Calculations on the C₁₂H₁₂BN₈Tl (001) surface in No. 2 (terminated by H (out of NH), with a half layer of C₂H₂, C, H, N (out of NH) and Tl beneath, from the bulk band edges) with HSE yield an electron affinity of 0.66 eV.
Calculations on the (001) surface of SrHf(AsO4)2 in C2/m (ending in half a plane of Sr over O, from the bulk band edges) with r²SCAN yield an electron affinity of 0.71 eV.
With r2SCAN+U, we obtain for the MgZnMnF₆ (101̄0) surface in No. 163 (terminated by ZnF₂ (out of MgZnF₄), with MgF₂ (out of MgZnF₄) and Mn₂F₄ beneath, from the bulk band edges) an electron affinity of 2.35 eV.
With r²SCAN, we obtain for the Y₃Au₃Sb₄ (100) surface in No. 220 (terminated by a half layer of Y₂Au₂, with 2 Sb beneath, from the bulk band edges) an electron affinity of 3.84 eV.
Calculations on the CaPtO₃ (100) surface in No. 63 (CaPtO₃-terminated, with CaPtO₃ beneath, from the bulk band edges) with r²SCAN yield an electron affinity of 3.13 eV.
Calculations on the MgP₂O₆ (010) surface in No. 15 (terminated by 2 O, with Mg beneath, from the bulk band edges) with r²SCAN yield an electron affinity of 3.26 eV.
With r²SCAN, we obtain for the (11-1) surface of AgBi3S5 in C2/m (ending in S over BiS, from the bulk band edges) an electron affinity of 4.17 eV.
With r²SCAN, we obtain for the alpha-Sr₂V₂O₇ (100) surface (terminated by 2 O, with O beneath, from the bulk band edges) an electron affinity of 4.01 eV.
Calculations on the Al₄SiO₈ (201̄) surface in No. 12 (O-terminated, with Al beneath, from the bulk band edges) with HSE yield an electron affinity of 3.73 eV.
Calculations on the SrLa₂IrO₆ (010) surface in No. 14 (O-terminated, with O and LaO beneath, from the bulk band edges) with HSE yield an electron affinity of 2.63 eV.
With HSE, we obtain for the (10-2) surface of CsCN5 in P21/c (ending in half a plane of N over N, from the bulk band edges) an electron affinity of 2.57 eV.
Calculations on the Ga₂TeSe₄ (110) surface in No. 87 (terminated by a half layer of Te, with Se beneath, from the bulk band edges) with HSE yield an electron affinity of 3.48 eV.
With HSE, we obtain for the Ba₃AgBiO₆ (011̄2) surface in No. 167 (terminated by a half layer of Bi, with O beneath, from the bulk band edges) an electron affinity of 2.32 eV.
Calculations on the (010) surface of Ba3SnP3 in P21/c (ending in Sn over P, from the bulk band edges) with r2SCAN+rVV10 yield an electron affinity of 2.61 eV.
With r²SCAN, we obtain for the (001) surface of α'-Sr2SiO4 in Pnma (ending in Sr over 2 O, from the bulk band edges) an electron affinity of -0.84 eV.
Calculations on the Nd₃CuSnS₇ (101̄0) surface in No. 173 (S-terminated, with S and Nd beneath, from the bulk band edges) with r²SCAN (remark: 4f levels left out) yield an electron affinity of 3.63 eV.
Calculations on the PbS (111) surface in No. 63 (PbS-terminated, with PbS beneath, from the bulk band edges) with r2SCAN+rVV10 yield an electron affinity of 3.67 eV. When PbS (Fm-3m) is measured, the electron affinity is 4.6 eV (300 K).
Calculations on the BaVAs₂O₈ (100) surface in No. 14 (O-terminated, with O, O and BaAs beneath, from the bulk band edges) with r2SCAN+U yield an electron affinity of 4.53 eV.
Calculations on the (010) surface of GaVO4 in Cmcm (ending in half a plane of Ga over 2 O, from the bulk band edges) with HSE yield an electron affinity of 4.84 eV.
Calculations on the Li₃LaAs₂ (011̄2) surface in No. 164 (As-terminated, with Li beneath, from the bulk band edges) with HSE yield an electron affinity of 3.40 eV.
Calculations on the (101) surface of scheelite-type SrMoO4 in I41/a (ending in Sr over O, from the bulk band edges) with HSE yield an electron affinity of 1.55 eV.
Calculations on the orthorhombic perovskite BaPuO₃ (010) surface (O-terminated, with Pu beneath, from the bulk band edges) with r²SCAN yield an electron affinity of 2.31 eV.
Calculations on the Cu₂BeGeTe₄ (103) surface in No. 82 (Te-terminated, with Cu, Te and Ge beneath, from the bulk band edges) with HSE yield an electron affinity of 4.63 eV.
Calculations on the orthorhombic ZnGeN₂ (010) surface in No. 33 (N-terminated, with ZnGe beneath, from the bulk band edges) with r²SCAN yield an electron affinity of 4.00 eV.